Computed values

r2SCAN run on Ru3Al2B2 in Cmmm finished: plasma energy = 4.0 eV, root mean square Fermi speed = 0.44 ×10⁶ m/s, coupling weighted logarithmic mean phonon energy = 15 meV, coupling weighted root mean square phonon energy = 23 meV, lambda times mean square phonon energy = 510 meV², phonon energy below which half of lambda lies = 14 meV
PBEsol run on MnNi5 in Cmmm finished: plasma energy (carriers by spin, majority) = 4.1 eV, states at Fermi level (carriers by spin, majority) = 0.40 per eV per atom, electron phonon coupling lambda (carriers by spin, majority) = 0.12, transport electron phonon coupling (carriers by spin, majority) = 0.13, plasma energy (carriers by spin, minority) = 2.5 eV, states at Fermi level (carriers by spin, minority) = 0.59 per eV per atom
PBEsol with spin–orbit coupling run on Au2Ga2Sr in P4/nmm finished: plasma energy = 4.8 eV, root mean square Fermi speed = 0.65 ×10⁶ m/s, coupling weighted logarithmic mean phonon energy = 6.2 meV, coupling weighted root mean square phonon energy = 10 meV, lambda times mean square phonon energy = 69 meV², phonon energy below which half of lambda lies = 5.5 meV
r2SCAN run on C2HfZr in R-3m finished: plasma energy = 3.4 eV, root mean square Fermi speed = 0.69 ×10⁶ m/s, coupling weighted logarithmic mean phonon energy = 40 meV, coupling weighted root mean square phonon energy = 51 meV, lambda times mean square phonon energy = 500 meV², phonon energy below which half of lambda lies = 56 meV